Calculated properties

Within transition-state theory with Eckart tunneling on r2SCAN-D4//ωB97X-D3(BJ), the abstraction reaction Ni(dmap)2 + CH3 -> Ni(CH3N(CH3)CH2CH(CH2)O)(dmap) + CH4 (gas phase) (dmap: 1-dimethylamino-2-propoxide) (remark: not checked against measurements) is found to have a log10 of the bimolecular rate constant in cm³/(molecule·s) at 100 °C (high-pressure limit) of -17.7, a log10 of the bimolecular rate constant in cm³/(molecule·s) at 200 °C (high-pressure limit) of -16.9, a log10 of the bimolecular rate constant in cm³/(molecule·s) at 300 °C (high-pressure limit) of -16.3 and a log10 of the bimolecular rate constant in cm³/(molecule·s) at 400 °C (high-pressure limit) of -15.8.
A pair made of a substitutional S impurity and a substitutional Al impurity (S_Ge–Al_Ge) in germanium (N↑ − N↓ equivalent to 1 μB at q = 0 and 0 μB at q = -1) was studied in DFT (r2SCAN) (remark: it has rearranged away from the named sites; one charge would lose its carrier to a band; depends on the cell's size; from an extrapolated curve; such values missed their lab check), where its E(q = 0, R_eq of q = -1) − E(q = 0, R_eq of q = 0) equals 0.56 eV and its E(q = -1, R_eq of q = 0) − E(q = -1, R_eq of q = -1) equals 0.00 eV.
Within r2SCAN molecular dynamics, one impact of a neutral 25 eV Ar atom on (101) face of α-cristobalite SiO2, hydroxylated with 4.9 single silanols per nm², then loaded with 2.5 HF per nm² (perpendicular impact on a slab at 0 K, lateral offsets of 1.30 Å from O lying 1.1 Å below the uppermost host atom and 0.26 Å from Si lying 2.1 Å below it, depth negative above that atom) (remark: one trajectory, not a mean) is found to have a ΔE_pot(t = 200.7 fs) of 8.08 eV and a ΔE_pot(t = 241.2 fs) of 5.81 eV.
Within DD-RSH-CAM, a substitutional Sc impurity at the Mg site (Sc_Mg) in ordered Mg0.125Zn0.875Se [F-43m, cubic] (ordered alloy) (remark: this method missed its lab check on levels) is found to have a full width at half maximum of the emission band at 300 K for hole capture at charge 0 of 0.30 eV.